{"formula": "Ir", "sg": "Fm-3m", "case": "cleavage through a sheet of Ti on Ir sites in the (111) plane, 3.91 Ti per nm² or 1 per 4 primitive cells of the plane, neutral cell, cut between atomic planes 2.22 Å apart, with Ti on the relaxed surface after cleaving", "xc": "r²SCAN", "net Bader charge of titanium [e]": 1.58, "nearest Ti–Ir separation [Å]": 2.718, "Ti height above the topmost host atom [Å]": 0.08}